DFT results

formula & system & functional & remark & ε(+2/0) − E_VBM, Si₀.₇₅Ge₀.₂₅ [eV] & energy from the +2/0 defect transition level up to the Si₀.₇₅Ge₀.₂₅ CBM [eV] & (+2/0) charge transition level above the VBM of amorphous SiO₂ [eV] & Ec − E(+2/0), amorphous SiO₂ [eV] \\
\hline
single silicon vacancy near the boundary between SiO₂ and (001) Si₀.₇₅Ge₀.₂₅ epitaxially strained to Si & in the Si₀.₇₅Ge₀.₂₅, 3.5 Å away from interface 1, site bonded to 1 germanium and 3 silicon atoms & HSE06 hybrid DFT & one site in one model; one charge is only metastable; the defect moves or rebonds away from this site; a nearby site is lower; a lower state of another sort isn't counted; includes a wider rearrangement of the stack; this method missed its lab check & -0.19 & 1.10 & 3.54 & 3.93 \\